{"compound": "orthorhombic CaGe₂O₅", "method": "HSE06", "electronic permittivity": 3.48, "lowest optical vibration at Γ [cm⁻¹]": 123, "highest vibration at Γ, with the longitudinal shift [cm⁻¹]": 807}
{"compound": "HfGa₂O₅", "space_group": "Cmcm", "method": "r2SCAN", "electronic permittivity": 3.79, "lowest optical vibration at Γ [cm⁻¹]": 48, "highest vibration at Γ, with the longitudinal shift [cm⁻¹]": 831}
{"compound": "stishovite (SiO₂)", "experiment": "SiO2 (amorphous): electronic permittivity = 2.13 (293 K, square of refractive index)", "method": "r2SCAN", "electronic permittivity": 3.26, "lowest optical vibration at Γ [cm⁻¹]": 232, "highest vibration at Γ, with the longitudinal shift [cm⁻¹]": 1060}
{"compound": "PbAl2O4", "space_group": "Cm", "method": "r2SCAN", "electronic permittivity": 3.71, "lowest optical vibration at Γ [cm⁻¹]": 42, "highest vibration at Γ, with the longitudinal shift [cm⁻¹]": 946}